With r²SCAN, we obtain for CaNi$_{2}$Si in Pmmn an imaginary dielectric function ε$_{2}$ (interband only) at 3 eV of 8.9 and an imaginary dielectric function ε$_{2}$ (interband only) at 5 eV of 5.5.